Calculated properties

Q: What does MACE-MPA-0 (machine-learned potential) give for HfC (space group Fm3̄m) (with the lattice vectors of TaC)?
A: The longitudinal speed of sound in a polycrystal is 7.323 km/s, the transverse speed of sound in a polycrystal is 4.304 km/s and the elastic Debye temperature is 635.5 K.
Experimentally, unstrained HfC (Fm-3m) has a Debye temperature of 549 K (calorimetric, per gram-atom basis, average or preferred value, low-temperature heat capacity).